{"compound": "LaTaAs", "space_group": "P4/nmm", "method": "hybrid DFT (HSE06)", "remark": "without LO-TO splitting", "highest-frequency Γ mode without LO–TO splitting [cm-1]": 218}
{"compound": "Mg3CdTe4", "space_group": "P-43m", "system": "2 GPa", "method": "DFT (r2SCAN)", "V/N [Å^3/atom]": 32.5}
{"compound": "IrCoAl2", "space_group": "Fm-3m", "system": "lattice parameters set to IrRhAl2 values", "method": "PBEsol+SOC", "mean density of states in a window of roughly ±0.2 eV centred on EF [states/eV per atom]": 0.448, "largest local magnetic moment (spin contribution) [Bohr magnetons]": 0.207, "maximum on-site orbital magnetic moment (absolute value) [Bohr magnetons]": 0.003}
{"compound": "Cu3Au-type MnNi3", "system": "(001) plane strained biaxially by +1.6%, remaining dimensions unchanged", "method": "hybrid DFT (HSE06)", "remark": "without LO-TO splitting", "highest-frequency Γ mode without LO–TO splitting [cm-1]": 275}